We ran GGA-PBEsol on monoclinic (P21/c) Hf0.5Zr0.5O2 with Sc on 6.25% of the cation sites and P on 6.25% of the cation sites (stress-free, one quasi-random Hf14Zr14Sc2P2O64 cell) (remark: not checked against measurements) and found that its calculated bandgap energy (counting any defect levels) is 3.72 eV.
When the polar Pca2₁ phase of HfO₂ with 6.25 cat.% Si and 6.25 cat.% Sn (σ = 0, Hf₂₈Si₂Sn₂O₆₄ SQS (one configuration), lowest path found for P reversal of 32 f.u., no constraint on the path) is calculated with HSE06 on r²SCAN+rVV10 geometries (remark: the polar phase is strongly distorted; the saddle is unconfirmed), the calculated bandgap energy (at the transition state) is 6.00 eV.
We ran HSE06 on r²SCAN+rVV10 geometries on Cr-doped polar orthorhombic Hf₀.₅Zr₀.₅O₂ (Pca2₁) with Cr on 18.8% of cation sites and charge-compensating vacancies on 4.69% of O sites (zero pressure, single Hf₁₃Zr₁₃Cr₆O₆₁ SQS realization, uniform (no nucleation or domain walls) switching via Pbcm with through-plane O displacement past the cations) (remark: an electronic state is unsure) and found that its calculated bandgap energy (at the transition state) is 3.31 eV.
We ran HSE on Tm-doped polar orthorhombic Hf₀.₅Zr₀.₅O₂ (Pca2₁) with Tm on 12.5% of cation sites and charge-compensating vacancies on 3.12% of O sites (fully relaxed Hf₁₄Zr₁₄Tm₄O₆₂ supercell, one special quasi-random structure) (remark: not checked against measurements; 4f levels left out) and found that its calculated bandgap energy (counting any defect levels) is 5.37 eV.
When vacancy-compensated La-doped HfO₂ in the antipolar Pbca structure, 6.25% La on cation sites, 1.56% V_O on O sites (in-plane cell vectors of the polar phase's (111) plane scaled by +3% biaxial strain, own orientation of lowest energy, one special quasi-random Hf₃₀La₂O₆₃ cell) is calculated with HSE06 on r²SCAN+rVV10 geometries (remark: not checked against measurements), the calculated bandgap energy (counting any defect levels) is 5.76 eV.
We ran GGA-PBEsol on layered hexagonal (held flat) GaN with Mg on 8.33% of the cation sites and Hf on 8.33% of the cation sites (clamped to the wurtzite phase's (0001) plane at 0% biaxial strain, one quasi-random Ga40Mg4Hf4N48 cell) (remark: the same calculation in HSE06 missed its lab check) and found that its calculated bandgap energy (counting any defect levels) is 1.56 eV.
We ran HSE06 on r²SCAN+rVV10 geometries on wurtzite-structure GaN containing 12.5 at.% magnesium and 12.5 at.% germanium relative to total cations (stress-free, one Ga₃₆Mg₆Ge₆N₄₈ SQS, homogeneous ferroelectric reversal along the path through the layered-hexagonal nonpolar reference) and found that its calculated bandgap energy (at the transition state) is 2.37 eV.
When monolayer H-MoTe₂ on a polar CuGaP₂Se₆ monolayer (√3×√3 on 1×1 cells, rotated by 30°, the polar layer strained to fit, the polar layer's dipole towards H-MoTe2, which lies on its side with the Cu) is calculated with HSE06 on r²SCAN+rVV10 geometries (remark: not checked against measurements; the polarity is only the starting one, as the polar layer doesn't keep both), the calculated bandgap energy is 1.28 eV.
We ran LDA on a 180°-twisted CaI₂ bilayer with AbC AcB stacking (stacking notation starts at the bottom, capitals mark anions) (remark: not checked against measurements) and found that its calculated bandgap energy is 3.41 eV.
We ran HSE06 on r²SCAN+rVV10 geometries on tetragonal (P42/nmc) Hf₀.₂₅Zr₀.₇₅O₂:Sc with Sc at a cation-site fraction of 12.5% and compensating V_O at an O-site fraction of 3.12% (fully relaxed Zr₂₁Hf₇Sc₄O₆₂ supercell, one special quasi-random structure) (remark: not checked against measurements) and found that its calculated bandgap energy (counting any defect levels) is 5.67 eV.
We ran GGA-PBEsol on antipolar orthorhombic (Pbca) HfO2 with Eu on 12.5% of the cation sites and compensating vacancies on 3.12% of the O sites (stress-free, one quasi-random Hf28Eu4O62 cell) (remark: not checked against measurements; 4f levels left out) and found that its calculated bandgap energy (counting any defect levels) is 3.82 eV.
When zinc blende GaN with P on 2.08% of the anion sites (stress-free, Ga48PN47 cell) is calculated with r²SCAN (remark: the same calculation in HSE06 missed its lab check), the calculated bandgap energy (counting any defect levels) is 2.00 eV.
When tetragonal (P42/nmc) Hf₀.₇₅Zr₀.₂₅O₂:Gd with Gd at a cation-site fraction of 6.25% and compensating V_O at an O-site fraction of 1.56% (fully relaxed Hf₂₃Zr₇Gd₂O₆₃ supercell, one special quasi-random structure) is calculated with HSE (remark: not checked against measurements; 4f levels left out), the calculated bandgap energy (counting any defect levels) is 5.79 eV.
When the polar Pca2₁ phase of HfO₂ with 3.12 cat.% Al and 3.12 cat.% V (zero pressure, single Hf₃₀AlVO₆₄ SQS realization, uniform (no nucleation or domain walls) switching via Pbcm with through-plane O displacement past the cations) is calculated with HSE06 on r²SCAN+rVV10 geometries, the calculated bandgap energy (at the transition state) is 3.04 eV.
We ran HSE06 on r²SCAN+rVV10 geometries on wurtzite-structure AlN containing 12.5 at.% zinc and 12.5 at.% tin relative to total cations (fully relaxed Al₃₆Zn₆Sn₆N₄₈ supercell, one special quasi-random structure) (remark: this method missed its lab check) and found that its calculated bandgap energy (counting any defect levels) is 2.65 eV.
When an antiparallel MgCl₂/SnS₂ heterobilayer with AbC BaC stacking (MgCl₂ on top) (registry given bottom first, anions in caps, strained to a shared lattice constant a) is calculated with LDA (remark: not checked against measurements), the calculated bandgap energy is 1.44 eV.
When vacancy-compensated Be-doped HfO₂ in the antipolar Pbca structure, 3.12% Be on cation sites, 1.56% V_O on O sites (in-plane cell vectors of the polar phase's (001) plane scaled by 0% biaxial strain, own orientation of lowest energy, one special quasi-random Hf₃₁BeO₆₃ cell) is calculated with HSE06 on r²SCAN+rVV10 geometries (remark: not checked against measurements), the calculated bandgap energy (counting any defect levels) is 5.29 eV.
We ran rev-vdW-DF2 with spin-orbit coupling on a bilayer of α-In2Se3-type Ga2Te3 (fourfold side down) on α-In2Se3-type Ga2Te3 (fourfold side up) in AcBbA CbBaC stacking (stacking notation starts at the bottom, capitals mark anions) (remark: not checked against measurements; rough, as the gap is nearly or fully closed; a layer's own planes slip at some shifts, so it may keep its form only by symmetry) and found that its calculated bandgap energy is 0.00 eV.
When a GaSe-type Ga₂SeTe bilayer in AbbA BaaB stacking with the layers facing each other through their Se planes, each layer Se-Ga-Ga-Te from the interface outward (stacking notation starts at the bottom, capitals mark anions) is calculated with LDA (remark: not checked against measurements), the calculated bandgap energy is 1.07 eV.
When the polar Pca2₁ phase of ZrO₂ with 6.25 cat.% La and 6.25 cat.% Ta ((001) thin film, in-plane biaxial strain +2%, one Zr₂₈La₂Ta₂O₆₄ quasirandom supercell, homogeneous ferroelectric switching along the Pbcm path in which O²⁻ penetrates the cation planes) is calculated with HSE06 on r²SCAN+rVV10 geometries, the calculated bandgap energy (at the transition state) is 4.94 eV.
When the Ruddlesden-Popper phase Ba₄Hf₃O₁₀ (coherently strained (001) film, biaxial ε_∥ = +2%, I4/mmm symmetry) is calculated with DD-PBE0 on r²SCAN+rVV10 geometries (remark: not checked against measurements; functionals give different space groups), the calculated bandgap energy is 5.45 eV.
We ran HSE06 on r²SCAN+rVV10 geometries on monolayer SnSe2 on a polar monolayer of α-In2Se3-type In2Te3 (2×2 on √3×√3 cells, rotated by 30°, the polar layer strained to fit, the polar layer's dipole away from SnSe2, which lies on its sixfold side) (remark: not checked against measurements) and found that its calculated bandgap energy is 1.04 eV.
When HfO₂, tetragonal, S.G. P42/nmc, N on 3.12% of anion sites, compensating O vacancies on 1.56% of O sites (lattice-matched to the (001) plane of the polar phase at 0% biaxial strain, in its own lowest-energy orientation, Hf₃₂O₆₁N₂ supercell) is calculated with r²SCAN+rVV10 (remark: not checked against measurements; the tetragonal cell is distorted, and is tetragonal only on average), the calculated bandgap energy (counting any defect levels) is 4.02 eV.
We ran HSE06 on r²SCAN+rVV10 geometries on Ba-doped polar orthorhombic Hf₀.₅Zr₀.₅O₂ (Pca2₁) with Ba on 3.12% of cation sites and charge-compensating vacancies on 1.56% of O sites ((001) film, -1% biaxial strain, Zr₁₆Hf₁₅BaO₆₃ SQS cell, homogeneous polarization switching with polar and spacer layers interchanged) and found that its calculated bandgap energy (at the transition state) is 5.45 eV.